DFT results

MACE-MPA-0 (machine-learned potential) predicts that Sr2Au2AsSb (P-6m2, No. 187) has a formation energy of -0.90 eV per atom.
PBEsol gives Mn6Co7 (R-3m, No. 166) (remark: doubtful: the run may have ended in a false, metastable or unconverged electronic or spin state) a formation energy of 0.13 eV per atom.
r2SCAN+rVV10 predicts that ordered PbSe0.5S0.5 (P4/mmm, No. 123) has a formation energy of -0.69 eV per atom.
LAK gives CsHgNO3Cl2 (P63/mmc) (remark: doubtful: it includes the strain energy of another functional's geometry) a formation energy of -0.98 eV per atom.
RPA@r2SCAN predicts that RhGe2 (Fm-3m) has a formation energy of -0.23 eV per atom.
PBEsol predicts that MnNi2P (P4/mmm, No. 123) (remark: doubtful: it relaxed to a cell whose proportions differ from the given one's by over 8%) has a formation energy of -0.36 eV per atom.
r2SCAN+D3(BJ) gives MgSc2SnO6 (P-3m1, No. 164) a formation energy of -2.90 eV per atom.
MACE-MPA-0 (machine-learned potential) predicts that NiAgCuAl5 (P3m1, No. 156) has a formation energy of -0.17 eV per atom.
r2SCAN predicts that Au2Pd4Sn3 (P-1, No. 2) (remark: doubtful: it includes the strain energy of another functional's geometry) has a formation energy of -0.28 eV per atom.
r2SCAN predicts that TiCo2NiSi5 (P3m1) has a formation energy of -0.47 eV per atom.
BLYP gives Ti2IrPtNi2Ga2 (P-4m2) (remark: doubtful: it includes the strain energy of another functional's geometry) a formation energy of -0.56 eV per atom.
HSE06 predicts that ReMo2Te6 (C2/m, No. 12) (remark: doubtful: it includes the strain energy of another functional's geometry) has a formation energy of -0.09 eV per atom.